DFT results

Y2MgSe4 spinel was studied in r²SCAN and r²SCAN+rVV10, where its static dielectric constant equals 12.1.
AgTeO2(NO3) (Pbcn) was studied in r2SCAN, where its static dielectric constant equals 13.8.
ordered Mg0.75Zn0.25O (P-43m) was studied in r2SCAN, where its static dielectric constant equals 6.3.
In the lab, YMnO3 (hexagonal, P63cm) shows a static permittivity of 20 (single crystal). Within r²SCAN+U and HSE06, paraelectric hexagonal YMnO3 (P63/mmc) is found to have a static dielectric constant of 30.2.